Calculated properties

YScMg<sub>4</sub>Zn<sub>2</sub> [P-4m2] was studied in r²SCAN, where its resistivity times mean free path along worst axis equals 15.3 ×10⁻¹⁶ Ω m².